Calculated properties

compound & space group & case & functional & remark & defect formation energy [eV] \\
\hline
CaMg$_6$Cu$_6$ & P6/mmm & neutral vacancy on the Mg sublattice (V$_{Mg}$) (14-fold site), 39-site supercell, all Δμ = 0 relative to the elemental phases & PBEsol & doubtful & 0.40 \\